First-principles data

Q: What does r²SCAN on r²SCAN+rVV10 geometries give for a surface O atom (bonded to 2 Hf, and to Mo of the adsorbate; 0.3 Å below the adsorbate-free surface's top heavy atom) beside intact adsorbed MoF6 on HfO2(001) (monoclinic, clean surface) (adsorbate coverage of 0.95 per nm²) (remark: the surface is metastable, as it has a lower form; partly dissociated, with a bond stretched by over 18%; at best metastable, as a reacted form is lower; a bond of the surface opens; less sure, as electrons probably drifted into a level that the hole pulls down)?
A: The O Bader charge (core-hole state, incl. hole charge) is -0.67 e.

Task: estimate the DFT (r2SCAN) result for an O atom (of a hydroxyl; neighbours Zn at 2.01 Å (which has 5 O), Zn at 2.01 Å (4 O), Zn at 2.02 Å (4 O); H at 0.971 Å; 0.97 Å from the defect) at interstitial H (charge +1; as a hydroxyl; nearest metals Zn at 2.2 Å, Zn at 2.4 Å, Zn at 2.4 Å, Zn at 2.5 Å and Zn at 3.2 Å) in amorphous In-Ga-Zn oxide (In:Ga:Zn = 2:1:3) (remark: not checked against measurements; a learned potential made the glass; includes a lasting rearrangement of the glass; without the cell's charged background, about 0.2 eV higher per unit of positive charge; with the core hole its sign may differ).
Answer: initial-state oxygen 1s core-electron binding energy minus its mean value in the film without defects 0.67 eV and O 1s binding energy shift in the initial-state approximation, relative to the same atom without the defect 1.19 eV

Q: What does PBEsol on HSE06 geometries give for a manganese substitutional on gallium in GaAs (charge 0, spin 2, about C3v symmetry, nucleus: As with 4 Ga at 2.45 to 2.46 Å, 6.2 Å from the atom with the most spin, mean of 3 alike)?
A: The CQ(⁷⁵As) is 5.64 MHz and the Voronoi atomic spin population ρ is -0.014 electrons.

Task: estimate the hybrid DFT (HSE06) result for C on Al's site next to Ga on Al's site in α-Al2O3 (R-3c) (in its lowest form at each charge) (remark: not checked against measurements).
Answer: min eig(Pij), elastic dipole tensor, q = +1, EF − E_VBM = 0 (positive for expansion) 1.4 eV, elastic dipole tensor, middle principal component, q = +1, EF at VBM, positive if the defect expands the lattice 2.2 eV and largest elastic dipole eigenvalue at charge +1, Fermi energy at the valence-band maximum (positive if the lattice expands) 19.9 eV

Task: estimate the HISS result for an In vacancy near the interface of Al2O3 on an In-terminated InP(001) surface (0.2 Å into the InP from interface 1, the upper cation-terminated (001) face of InP against Al2O3, at a site bonded to 3 O + 2 P, Fermi level at the VBM of InP, against tetragonal In) (remark: one site in one model; includes a wider rearrangement of the stack; a hybrid's energy for a metal is a doubtful reference; not checked against measurements).
Answer: defect formation energy E_f for q = +3 -0.47 eV and defect formation energy E_f for q = 0 5.10 eV

Q: What does hybrid DFT (HSE06) give for an aluminum–boron defect pair (Al_B–B_N) in h-BN (P63/mmc) (at the measured lattice, charge +1, spin 1/2, about Cs symmetry, nucleus: B with 2 B at 1.59 to 1.60 Å, part of the defect and with the most spin) (remark: in a test radical the isotropic part was over 25% off the all-electron value)?
A: The principal ¹¹B hyperfine coupling constant of smallest magnitude is 165 MHz, the intermediate-magnitude principal value of the ¹¹B hyperfine tensor is 167 MHz, the largest-magnitude principal value of A(¹¹B) is 252 MHz and the core-polarization correction to the ¹¹B Fermi-contact hyperfine coupling is -32.4 MHz.

Q: What does r²SCAN+rVV10 with HSE06 band edges give for a vanadium substitutional on zinc in ZnTe (under the most favourable growth conditions for the dopant, Δμ_V = -0.91 eV and Δμ_Zn = -0.69 eV relative to the elemental phases) (remark: not checked against measurements)?
A: The formation energy in the +1 charge state with the Fermi level at the valence band maximum is 0.35 eV, the formation energy in the 0 charge state with the Fermi level at the valence band maximum is 1.17 eV, the formation energy in the -1 charge state with the Fermi level at the valence band maximum is 3.30 eV and the defect formation energy E^f for a mid-gap Fermi level is 1.17 eV.

Task: estimate the PBEsol on HSE06 geometries result for a carbon–fluorine defect pair (C_O–F_O) in monoclinic ZrO2 (P21/c) (charge 0, spin 1/2, on the O site with 4 Zr at a mean 2.21 Å and the O site with 3 Zr at a mean 2.09 Å, about C1 symmetry, nucleus: Zr with 5 O at 2.03 to 2.30 Å, 1 C at 2.20 Å and 1 F at 2.35 Å, 2.2 Å from the atom with the most spin) (remark: this charge is never the stable one; the sign means little, as η is near 1).
Answer: ⁹¹Zr quadrupole coupling constant CQ -40.2 MHz